Computed values

Task: estimate the r²SCAN+rVV10//rev-vdW-DF2 result for the reaction Ti(N(CH3)2)2Cl2* → Ti(N(CH3)2)Cl2* + N(CH3)2* on Al-terminated γ-TiAl(110) (remark: this method puts whole depositions too far uphill; the slab's lower magnetic state isn't used).
Answer: reaction energy (each species adsorbed separately) 0.08 eV

Task: estimate the HSE06 on r²SCAN geometries result for an In atom (bonded to 5 O at 2.09 to 2.31 Å) in amorphous InGaZnO4 of low density (5.24 g/cm³) (defect-free, quenched sample 5) (remark: such values missed their lab check, which had only other elements; a learned potential made the glass).
Answer: quadrupole coupling C_Q of ¹¹⁵In -198 MHz

Q: What does r²SCAN+rVV10//rev-vdW-DF2 give for the loss of one H atom from adsorbed N₂H₄ to the Mo(110) surface, leaving NH₂NH* and H*, at a CH₂CHCH₂ precoverage of 2.7 per nm² (in-plane cell area 1.12 nm²) (remark: the same calculation in rev-vdW-DF2 missed its lab check on clean surfaces' barriers)?
A: The activation barrier from the adsorbed reactant is 0.56 eV, the reverse activation barrier from the separately adsorbed products is 2.17 eV and the energy of the transition state less that on the clean surface, both relative to the gas is 0.68 eV.

Task: estimate the rev-vdW-DF2 result for a parallel bilayer of HfSe2 on ZrSe2 in AbC CaB stacking (site letters run upward, cations lowercase and anions uppercase, layers constrained to equal in-plane lattice constants) (remark: not checked against measurements).
Answer: electrostatic potential step (vacuum above minus below) 50.5 mV

Task: estimate the r²SCAN+rVV10 result for wurtzite-structure ZnO with 2.08% cation-site occupancy by titanium and 2.08% charge-compensating metal-site vacancies (cell and ions relaxed to zero stress, single Zn₄₆TiO₄₈ SQS cell).
Answer: mean Born effective charge of Zn (perpendicular to c) 2.08 e, mean Born effective charge of Zn (along c) 2.13 e, mean Born effective charge of Ti (perpendicular to c) 3.60 e, mean Born effective charge of Ti (along c) 3.88 e, mean Born effective charge of O (perpendicular to c) -2.07 e and mean Born effective charge of O (along c) -2.12 e

Task: estimate the rev-vdW-DF2 result for CH2C(NH2)NH2 adsorbed on Ni/Si-terminated NiSi(111) (remark: this method missed its lab check on binding energies).
Answer: harmonic free energy of adsorption at 10 Pa (200 °C) -0.81 eV, harmonic free energy of adsorption at 10 Pa (300 °C) -0.52 eV and harmonic free energy of adsorption at 10 Pa (400 °C) -0.24 eV

Task: estimate the HSE result for substitutional defect Nb_Hf in an unsupported 1T-HfS₂ sheet one monolayer thick.
Answer: highest stable charge 1 e and lowest stable charge -1 e

Task: estimate the ωB97M-V//ωB97X-D3(BJ) result for the gas-phase dissociation W(iPr)Cl5⁻ → WCl5⁻ + iPr (remark: not checked against measurements; far from the other functionals).
Answer: dissociation energy at 0 K 1.01 eV